We ran DFT (PBEsol) on CoMn in Pnma and found that its θ<sub>D</sub>^el is 666.2 K. We ran HSE06 hybrid DFT on YGaCl<sub>6</sub> in Fm-3m and found that its compression modulus is 44 GPa.